Computed values

Compound, Symmetry, Case, Functional, Computed band gap [eV]
Lu3TaO7, Cmmm, -, HSE06@PBE, 4.92
rhombohedral Co₂AgCu, R3m, +1% biaxial strain in the (0001) plane, PBEsol, 0.00